We ran PBE on AlGa2As2Sb (space group I-4m2) (+1% biaxial strain in the (001) plane) and found that its lattice constant a is 4.227 Å, its lattice constant c is 17.46 Å, its density is 4.662 g/cm³, its mean distance to the nearest neighbour is 2.545 Å, its shortest distance from Al to its first shell of neighbours is 2.516 Å and its longest distance from Al to its first shell of neighbours is 2.516 Å.

We ran LDA on NiMgS2 (space group Fd-3m) (on the lattice of MnNiS2) (remark: doubtful) and found that its largest spin moment on one atom is 0.281 μB.